Calculated properties

Calculations on the tetragonal (P42/nmc) phase of HfO$_{2}$ doped with Al on 6.25% of cation sites, with 1.56% of the O sites vacant for charge compensation (epitaxially strained to the (111) plane of the polar phase at +1% biaxial strain, in its own lowest-energy orientation, single Hf$_{30}$Al$_{2}$O$_{63}$ SQS) with r²SCAN+rVV10 (remark: the tetragonal cell is distorted, and is tetragonal only on average) yield an ECN of Al of 4.0, a d$_{mean}$(Al), bond length of 1.803 Å, an ECN of Hf of 6.4, a d$_{mean}$(Hf), bond length of 2.129 Å, an ECN of O of 3.1 and a d$_{mean}$(O), bond length of 2.102 Å.
With HSE, we obtain for Ge on Si's site next to interstitial H in 4H-SiC (P63mc) (4H polytype, charge 0, spin 1/2, on the quasi-cubic site of Si, about Cs symmetry, nucleus: Si with 4 C at 1.87 to 1.89 Å, 3.97 Å from the atom with the most spin, mean of 2 alike) (remark: this charge is never the stable one) a N↑ − N↓ in the atom's Voronoi cell of 0.016 electrons, a s-orbital spin population in the atom's PAW sphere of 0.003 electrons, an atomic p spin population ρ$_{p}$ (PAW sphere) of 0.009 electrons and an atomic d spin population ρ$_{d}$ (PAW sphere) of 0.001 electrons.